Formula & Case & Functional & Remark & Areal density of O(film)–Mo(electrode) contacts [per nm²] & Minimum d(O–Mo) across the interface (film O, electrode Mo) [angstrom] & ⟨d⟩ of O(film)–Mo(electrode) contacts [angstrom] & Areal density of Sc(film)–Mo(electrode) contacts [per nm²] & Minimum d(Sc–Mo) across the interface (film Sc, electrode Mo) [angstrom] & ⟨d⟩ of Sc(film)–Mo(electrode) contacts [angstrom] \\
\hline
wurtzite Al$_{0.67}$Sc$_{0.33}$N(0001) thin-film capacitor with its top and bottom Mo(110) electrodes shorted together & 8 cation planes thick, ordered alloy with zigzag chains of the rarer cation, bcc Mo strained to fit the film, abrupt single-domain model, with 1 N removed and 1 O added for each outermost cation at its top interface, polarized away from the top interface, at the interface that the polarization points away from & r2SCAN+rVV10 & not checked against measurements & 4.8 & 2.35 & 2.50 & 18.1 & 2.69 & 3.43 \\